Calculated properties

Calculations on Cs2Si2S5 (P-43m) with PBE yield a ρ of 2.48 g/cm³, a formation energy with respect to competing phases of -25 meV/atom and a cohesive energy per atom of 3.90 eV per atom.
Calculations on LiAsF4 (C2) with r2SCAN yield a ρ of 2.80 g/cm³, a formation energy with respect to competing phases of 60 meV/atom and a cohesive energy per atom of 3.84 eV per atom.
With r2SCAN, we obtain for ScMn2FeIr4 (Cmmm) a ρ of 13.99 g/cm³, a formation energy with respect to competing phases of 68 meV/atom, a cohesive energy per atom of 5.96 eV per atom and a N(E_F) of 0.50 per eV per atom.
With r2SCAN, we obtain for Ge2O3 (R-3) a ρ of 4.62 g/cm³ and a cohesive energy per atom of 4.81 eV per atom.
Calculations on Cs2HgPdF6 (P4/mmm) with r2SCAN yield a ρ of 6.34 g/cm³, a formation energy with respect to competing phases of 8 meV/atom and a cohesive energy per atom of 3.28 eV per atom.
With r2SCAN, we obtain for Na6ZnSn2 (C2/m) a ρ of 2.90 g/cm³, a formation energy with respect to competing phases of -8 meV/atom and a cohesive energy per atom of 1.83 eV per atom.
With r2SCAN+U, we obtain for FeSbOF6 (Imma) a ρ of 3.52 g/cm³ and a formation energy with respect to competing phases of 96 meV/atom.
With r2SCAN+rVV10, we obtain for PdICl (P-1) a ρ of 5.21 g/cm³, a formation energy with respect to competing phases of 43 meV/atom and a cohesive energy per atom of 2.85 eV per atom.
With PBE, we obtain for Li7Sn (Fm-3m) a ρ of 1.86 g/cm³, a cohesive energy per atom of 1.97 eV per atom and a N(E_F) of 0.39 per eV per atom.
With r2SCAN+rVV10, we obtain for MgCd2ZnPo4 (I-42m) a ρ of 6.70 g/cm³, a formation energy with respect to competing phases of 8 meV/atom and a cohesive energy per atom of 2.39 eV per atom.
Calculations on YZrAu2 (Fm-3m) with PBE yield a ρ of 10.97 g/cm³, a formation energy with respect to competing phases of 116 meV/atom, a cohesive energy per atom of 4.74 eV per atom and a N(E_F) of 1.14 per eV per atom.
With r2SCAN, we obtain for Zr5OsSb3 (P63/mcm) a ρ of 8.68 g/cm³, a formation energy with respect to competing phases of 61 meV/atom, a cohesive energy per atom of 5.61 eV per atom and a N(E_F) of 0.82 per eV per atom.
Calculations on Li4Cr2TcO7 (P1) with r2SCAN+U yield a ρ of 4.64 g/cm³ and a formation energy with respect to competing phases of 30 meV/atom.
Calculations on ordered NbI3.5Br0.5 (Cm) with r2SCAN+D4 yield a ρ of 5.26 g/cm³.
With r2SCAN, we obtain for NbWMo (Fmm2) a ρ of 12.57 g/cm³, a cohesive energy per atom of 6.74 eV per atom and a N(E_F) of 0.48 per eV per atom.
With r2SCAN+rVV10, we obtain for Rb2Mg(TeO3)2 (R-3m) a ρ of 4.77 g/cm³, a formation energy with respect to competing phases of 21 meV/atom and a cohesive energy per atom of 4.10 eV per atom.
Calculations on Ag3AuTe2 (Pc) with r2SCAN+rVV10 yield a ρ of 8.87 g/cm³, a formation energy with respect to competing phases of 22 meV/atom and a cohesive energy per atom of 3.11 eV per atom. When Ag3AuTe2 (petzite, I4132) is measured, the density is 9.13 g/cm³.
Calculations on Ba3Gd2Th5As10 (R-3m) with r2SCAN+rVV10 yield a ρ of 7.49 g/cm³, a formation energy with respect to competing phases of 6 meV/atom, a cohesive energy per atom of 5.51 eV per atom and a N(E_F) of 0.22 per eV per atom.
Calculations on CdCl2-type NiCl2 (R-3m) with r2SCAN+U+rVV10 yield a ρ of 3.60 g/cm³ and a formation energy with respect to competing phases of -432 meV/atom. Measurements on it find a density of 3.55 g/cm³.
Calculations on EuMgTcH6 (F-43m) with r2SCAN yield a ρ of 5.29 g/cm³, a formation energy with respect to competing phases of 50 meV/atom, a cohesive energy per atom of 3.07 eV per atom and a N(E_F) of 0.58 per eV per atom.
Calculations on LaAl3 (Pm-3m) (nonmagnetic calculation) with PBE yield a ρ of 4.14 g/cm³, a cohesive energy per atom of 3.93 eV per atom and a N(E_F) of 0.45 per eV per atom. In experiments on LaAl3 (P63/mmc), the density is 4.12 g/cm³ (X-ray density).
With r2SCAN+D4, we obtain for AgScTi2Se6 (P-31m) a ρ of 5.36 g/cm³ and a formation energy with respect to competing phases of 17 meV/atom.
Calculations on NaCaY2F9 (P63) with r2SCAN yield a ρ of 4.21 g/cm³, a formation energy with respect to competing phases of -4 meV/atom and a cohesive energy per atom of 5.70 eV per atom.
Calculations on Li5FeN3 (C2/m) with r2SCAN yield a ρ of 2.72 g/cm³, a formation energy with respect to competing phases of 8 meV/atom and a cohesive energy per atom of 3.51 eV per atom.
Calculations on Th2Po (P4/nmm) with r2SCAN+rVV10 yield a ρ of 11.59 g/cm³, a formation energy with respect to competing phases of 222 meV/atom, a cohesive energy per atom of 5.45 eV per atom and a N(E_F) of 1.21 per eV per atom.
With r2SCAN+U, we obtain for Ba11Co4O20 (P422) a ρ of 5.47 g/cm³, a formation energy with respect to competing phases of 82 meV/atom and a N(E_F) of 0.36 per eV per atom.
Calculations on K3NaBe2F8 (P-3m1) with r2SCAN yield a ρ of 2.68 g/cm³, a formation energy with respect to competing phases of -3 meV/atom and a cohesive energy per atom of 4.61 eV per atom.
With r2SCAN+U, we obtain for ordered Mg0.5Cd0.5Fe2O4 (F-43m) a ρ of 5.08 g/cm³ and a formation energy with respect to competing phases of 37 meV/atom.
Calculations on Mn4F13 (P1) with r2SCAN+rVV10 yield a ρ of 3.66 g/cm³, a formation energy with respect to competing phases of 38 meV/atom and a cohesive energy per atom of 4.24 eV per atom.
Calculations on BaCa2Sb2 (P-3m1) with r2SCAN+rVV10 yield a ρ of 3.98 g/cm³, a formation energy with respect to competing phases of -42 meV/atom and a cohesive energy per atom of 3.73 eV per atom.
Calculations on NaMg2InTe4 (I-42m) with r2SCAN+rVV10 yield a ρ of 4.09 g/cm³, a formation energy with respect to competing phases of 26 meV/atom and a cohesive energy per atom of 3.03 eV per atom.
Calculations on CrO3 (Ama2) with r2SCAN+rVV10 yield a ρ of 3.02 g/cm³, a formation energy with respect to competing phases of 42 meV/atom and a cohesive energy per atom of 4.73 eV per atom. When CrO3 (Ama2) is measured, the density is 2.81 g/cm³ (orthorhombic) and the cohesive energy is 1733.6 kJ/mol (298.15 K, atomisation enthalpy at 298 K).